| compound | system | method | remark | result |
|---|---|---|---|---|
| HO2⁻-mediated Ge–Ge bond oxidation of the Ge model cluster Ge(OH)3–GeH3 in water | with 3 extra water molecules treated explicitly, 1 mol L⁻¹ etchant, oxidation via a multistep mechanism | PBE0-D3(BJ)/SMD//B3LYP-D4 | this method missed its lab check; ωB97M-V's barriers for Ge and SiGe are far above those from measured etch rates | Gibbs energy of activation at 25 °C taken as the largest increase from the reactants or any preceding minimum 59.5 kJ mol⁻¹; log₁₀(k_TST/s⁻¹) per bond (25 °C, [etchant] = 1 M) 2.4 |
| aqueous-phase HCl attack cleaving the B–O linkage of a B(OH)2-OSi(OH)3 cluster representing borosilicate glass | with 3 additional explicit waters, etchant as a preformed complex at 1 M, direct adduct-free alternative to the lowest pathway located | PBE0-D3(BJ)/SMD//B3LYP-D4 | this method missed its lab check | Gibbs energy of activation at 25 °C taken as the largest increase from the reactants or any preceding minimum 98.5 kJ mol⁻¹ |
| the aqueous oxidation of the Ge-H bond of GeH(SiH3)F-H (a cluster model of SiGe) by HO2⁻ | 3 further explicit waters, etchant at 1 mol/L, multistep oxidation | DLPNO-CCSD(T)/CBS//B3LYP-D4 plus ωB97M-V/SMD solvation | this method missed its lab check; ωB97M-V's barriers for Ge and SiGe are far above those from measured etch rates | Gibbs energy of activation at 25 °C taken as the largest increase from the reactants or any preceding minimum 101.7 kJ mol⁻¹; log₁₀(k_TST/s⁻¹) per bond (25 °C, [etchant] = 1 M) -5.0 |
| W-O bond breaking by HF(aq) plus H3O⁺(aq) in WO3 modeled as a WO2(OH)-OWO2OH cluster | microsolvated by 3 additional H2O, c(preassociated etchant) = 1 mol/L, entering ligand first adds to the metal center | LC-ωPBE-D3(BJ)/SMD//B3LYP-D4 | this method missed its lab check; the metal has fewer neighbors than in many solids, so may react far more easily than its film; the metal may hold too few waters; ωB97M-V's barriers on metals are below measured ones; forms with a further bridge, which can be much lower, were left out | Gibbs energy of activation at 25 °C taken as the largest increase from the reactants or any preceding minimum 50.3 kJ mol⁻¹; log10 of the per-bond transition state theory rate in s⁻¹ at 25 °C with 1 M preformed etchant complex 4.0 |
| Si–H bond-breaking reaction of the model silicon cluster SiH(SiH3)2-H with water in the aqueous phase | adduct-free direct route in pure H₂O, 2 explicit waters in addition to the reactants | ωB97M-V/C-PCM//B3LYP-D4 | this method missed its lab check | Gibbs energy of activation at 25 °C taken as the largest increase from the reactants or any preceding minimum 151.7 kJ mol⁻¹; log10 of the per-bond transition state theory rate in s⁻¹ at 25 °C in pure H2O -13.8 |
| Si–C scission (cluster: Si(OSiH3)3-CH3, model for: low-k OSG, etchant: aq. HF2⁻) | 3 additional explicit water molecules, 1 M etchant, associative mechanism | r2SCAN-D4/SMD//B3LYP-D4 | this method missed its lab check | Gibbs energy of activation at 25 °C taken as the largest increase from the reactants or any preceding minimum 146.6 kJ mol⁻¹; log₁₀(k_TST/s⁻¹) per bond (25 °C, [etchant] = 1 M) -12.9 |
| Si-N bond breaking by acid hydrolysis (H3O⁺ in water, Si3N4 cluster model Si(NH2)2F-NHSiH3) | 1 further explicit water, etchant at 1 mol/L, associative path | LC-ωPBE-D3(BJ)/SMD//B3LYP-D4 | this method missed its lab check; probably overstates the barrier, as another protonated group would leave first; with so few waters the separated reactants lie too high, so the etchant seems too reactive; ωB97M-V's Si-N barriers are far below those from measured etch rates | Gibbs energy of activation at 25 °C taken as the largest increase from the reactants or any preceding minimum 70.3 kJ mol⁻¹; log₁₀(k_TST/s⁻¹) per bond (25 °C, [etchant] = 1 M) 0.5 |
| Si nitride Si-N bond cleavage by H2PO4⁻ (Si(NH2)3-NH2 cluster, aqueous phase) | 3 added explicit waters, c(etchant) = 1 mol/L, associative path instead of the lowest path located | PBE0-D3(BJ)/SMD//B3LYP-D4 | this method missed its lab check; ωB97M-V's Si-N barriers are far below those from measured etch rates | Gibbs energy of activation at 25 °C taken as the largest increase from the reactants or any preceding minimum 36.0 kJ mol⁻¹ |
| HBr-mediated Al–O bond scission in the Al2O3 model cluster Al(OH)2(H2O)-OAl(OH)2(H2O) in water | 3 additional explicit water molecules, 1 M preassociated etchant, direct pathway without adduct formation | PBE0-D3(BJ)/SMD//B3LYP-D4 | this method missed its lab check; the metal has fewer neighbors than in many solids, so may react far more easily than its film; the metal may hold too few waters; ωB97M-V's barriers on metals are below measured ones; forms with a further bridge, which can be much lower, were left out | Gibbs energy of activation at 25 °C taken as the largest increase from the reactants or any preceding minimum 53.8 kJ mol⁻¹; log10 of the per-bond transition state theory rate in s⁻¹ at 25 °C with 1 M preformed etchant complex 3.4 |
| GeH(GeH3)F-H + HO2⁻ reaction (aqueous Ge–H oxidation, Ge cluster model) | with 3 extra water molecules treated explicitly, 1 mol L⁻¹ etchant, oxidation via a multistep mechanism | ωB97M-V/SMD//B3LYP-D4 | this method missed its lab check; probably too high, as this functional overestimates saddles with a long O-O bond; ωB97M-V's barriers for Ge and SiGe are far above those from measured etch rates | Gibbs energy of activation at 25 °C taken as the largest increase from the reactants or any preceding minimum 121.6 kJ mol⁻¹; log₁₀(k_TST/s⁻¹) per bond (25 °C, [etchant] = 1 M) -8.5; common logarithm of the per-bond second-order rate constant k_2 in L mol⁻¹ s⁻¹ (Eyring theory, 25 °C, infinite dilution) -6.2 |
| HF-induced Si–C bond rupture in Si(OH)3-CH2SiH3 (a molecular model of SiC or SiCO) in aqueous media | 1 further explicit water, etchant at 1 mol/L, dissociative path | ωB97M-V/C-PCM//B3LYP-D4 | this method missed its lab check | Gibbs energy of activation at 25 °C taken as the largest increase from the reactants or any preceding minimum 167.0 kJ mol⁻¹; log₁₀(k_TST/s⁻¹) per bond (25 °C, [etchant] = 1 M) -16.5 |
| the aqueous cleavage of the Ge-O bond of GeCl2(OH)-OGeH3 (a cluster model of GeO2) by HCl | 3 further explicit waters, etchant at 1 mol/L, its parts already together, associative path | LC-ωPBE-D3(BJ)/SMD//B3LYP-D4 | this method missed its lab check | Gibbs energy of activation at 25 °C taken as the largest increase from the reactants or any preceding minimum 44.1 kJ mol⁻¹; log10 of the per-bond transition state theory rate in s⁻¹ at 25 °C with 1 M preformed etchant complex 5.1 |
| HCl-induced Si–O bond scission in Si(CH3)(OH)2–OSiH3 (low-k OSG cluster model) in water | with 3 extra water molecules treated explicitly, 1 mol L⁻¹ preassembled etchant, via an associative pathway | DLPNO-CCSD(T)/CBS//B3LYP-D4 plus ωB97M-V/SMD solvation | this method missed its lab check | Gibbs energy of activation at 25 °C taken as the largest increase from the reactants or any preceding minimum 87.2 kJ mol⁻¹; log10 of the per-bond transition state theory rate in s⁻¹ at 25 °C with 1 M preformed etchant complex -2.5 |
| the aqueous cleavage of the B-F bond of [B(OH)F2-F]⁻ by OH⁻ | 3 further explicit waters, etchant at 1 mol/L, dissociative path | ωB97M-V/C-PCM//B3LYP-D4 | this method missed its lab check; continuum solvation is poor at so high a charge | Gibbs energy of activation at 25 °C taken as the largest increase from the reactants or any preceding minimum 88.0 kJ mol⁻¹; log₁₀(k_TST/s⁻¹) per bond (25 °C, [etchant] = 1 M) -2.6 |
| aqueous cleavage of the Si-O bond of Si(OH)2-O in the ring Si(OH)2O(SiH2O)2 (a cluster model of strained SiO2) by F⁻ | 3 additional explicit water molecules, 1 M etchant, associative mechanism | ωB97M-V/C-PCM//B3LYP-D4 | this method missed its lab check | Gibbs energy of activation at 25 °C taken as the largest increase from the reactants or any preceding minimum 37.8 kJ mol⁻¹; log₁₀(k_TST/s⁻¹) per bond (25 °C, [etchant] = 1 M) 6.2 |
| Al–O bond cleavage in Al(OH)F(H2O)-OAl(OH)2(H2O) (a cluster model of Al2O3) by F⁻ in aqueous solution | plus 3 explicit H2O, etchant conc. 1 M, route beginning with attachment of the incoming group to the metal | PBE0-D3(BJ)/SMD//B3LYP-D4 | this method missed its lab check; the metal has fewer neighbors than in many solids, so may react far more easily than its film; the metal may hold too few waters; ωB97M-V's barriers on metals are below measured ones; forms with a further bridge, which can be much lower, were left out | Gibbs energy of activation at 25 °C taken as the largest increase from the reactants or any preceding minimum 28.2 kJ mol⁻¹; log₁₀(k_TST/s⁻¹) per bond (25 °C, [etchant] = 1 M) 7.9 |
| the aqueous cleavage of the Ti-O bond of Ti(OH)2F-OTi(OH)3 (a cluster model of TiO2) by OH⁻ | 3 further explicit waters, etchant at 1 mol/L, hydrolysis | r2SCAN-D4/SMD//B3LYP-D4 | this method missed its lab check; the metal has fewer neighbors than in many solids, so may react far more easily than its film; the metal may hold too few waters; ωB97M-V's barriers on metals are below measured ones; forms with a further bridge, which can be much lower, were left out | Gibbs energy of activation at 25 °C taken as the largest increase from the reactants or any preceding minimum 43.1 kJ mol⁻¹; log₁₀(k_TST/s⁻¹) per bond (25 °C, [etchant] = 1 M) 5.2 |
| the aqueous cleavage of the Si-Si bond of SiF3-SiH3 (a cluster model of silicon) by HF | 3 further explicit waters, etchant at 1 mol/L, associative path | DLPNO-CCSD(T)/CBS//B3LYP-D4 plus ωB97M-V/SMD solvation | this method missed its lab check; a lower path may exist | Gibbs energy of activation at 25 °C taken as the largest increase from the reactants or any preceding minimum 111.9 kJ mol⁻¹; log₁₀(k_TST/s⁻¹) per bond (25 °C, [etchant] = 1 M) -6.8 |
| aqueous oxidation of the Si-Si bond of SiH3-SiH3 (a cluster model of silicon) by H2O2 with H3O⁺ | one-step oxidation by 1 molar preassociated etchant with 3 added explicit waters | ωB97M-V/SMD//B3LYP-D4 | this method missed its lab check | Gibbs energy of activation at 25 °C taken as the largest increase from the reactants or any preceding minimum 134.5 kJ mol⁻¹; log10 of the per-bond transition state theory rate in s⁻¹ at 25 °C with 1 M preformed etchant complex -10.8 |
| breaking of the Ge-Si bond in a cluster model of SiGe, Ge(SiH3)(OH)2-SiH3, on reaction with HF2⁻ in the aqueous phase | 2 additional explicit water molecules, 1 M etchant, associative mechanism | r2SCAN-D4/SMD//B3LYP-D4 | this method missed its lab check; ωB97M-V's barriers for Ge and SiGe are far above those from measured etch rates | Gibbs energy of activation at 25 °C taken as the largest increase from the reactants or any preceding minimum 131.9 kJ mol⁻¹; log₁₀(k_TST/s⁻¹) per bond (25 °C, [etchant] = 1 M) -10.3 |
| ethylenediamine-promoted aqueous Si-C bond breaking by H2O in the SiF3-CH3 cluster model of low-k carbon-doped oxide | 3 additional explicit water molecules, 1 M etchant, associative mechanism | PBE0-D3(BJ)/SMD//B3LYP-D4 | this method missed its lab check | Gibbs energy of activation at 25 °C taken as the largest increase from the reactants or any preceding minimum 137.6 kJ mol⁻¹; log₁₀(k_TST/s⁻¹) per bond (25 °C, [etchant] = 1 M) -11.3 |
| the aqueous cleavage of the Si-O bond of Si(CH3)2(OH)-OH (a cluster model of a low-k organosilicate) by HF | 3 further explicit waters, etchant at 1 mol/L, associative path | ωB97M-V/SMD//B3LYP-D4 | this method missed its lab check | Gibbs energy of activation at 25 °C taken as the largest increase from the reactants or any preceding minimum 86.9 kJ mol⁻¹; log₁₀(k_TST/s⁻¹) per bond (25 °C, [etchant] = 1 M) -2.4; common logarithm of the per-bond second-order rate constant k_2 in L mol⁻¹ s⁻¹ (Eyring theory, 25 °C, infinite dilution) -2.4 |
| the aqueous cleavage of the Si-Si bond of SiH2(OH)-SiH2OH (a cluster model of silicon) by HF2⁻ | 3 further explicit waters, etchant at 1 mol/L, associative path | ωB97M-V/C-PCM//B3LYP-D4 | this method missed its lab check | Gibbs energy of activation at 25 °C taken as the largest increase from the reactants or any preceding minimum 63.2 kJ mol⁻¹; log₁₀(k_TST/s⁻¹) per bond (25 °C, [etchant] = 1 M) 1.7 |
| aqueous cleavage of the Si-F bond of Si(OSiH3)3-F (a cluster model of fluorinated SiO2) by water (helped by NH4⁺) | 3 added explicit waters, c(etchant) = 1 mol/L, associative path instead of the lowest path located | PBE0-D3(BJ)/SMD//B3LYP-D4 | this method missed its lab check | Gibbs energy of activation at 25 °C taken as the largest increase from the reactants or any preceding minimum 88.1 kJ mol⁻¹ |